First-principles data

PBEsol on HSE06 geometries run on GaAs, chlorine atom occupying an arsenic lattice site, charge +1, spin 1/2, about C3v symmetry, nucleus: As with 4 Ga at 2.45 Å, 6.16 Å from the atom with the most spin, mean of 3 alike (remark: this charge is never the stable one; the isotropic part lacks core polarization; in a test radical the isotropic part was over 25% off the all-electron value) finished: isotropic ⁷⁵As hyperfine coupling a = 87.9 MHz, axial ⁷⁵As hyperfine coupling b (A∥ = a + 2b) = 5.00 MHz
DD-PBE0 on HSE06 geometries run on C (space group Fd-3m), As on C's site, charge 0, spin 1/2, about C3v symmetry, nucleus: As with 4 C at 1.77 to 1.79 Å, part of the defect and with the most spin (remark: the cell is far too small for this state; the isotropic part lacks core polarization) finished: isotropic ⁷⁵As hyperfine coupling a = 7.33 MHz, axial ⁷⁵As hyperfine coupling b (A∥ = a + 2b) = 29.6 MHz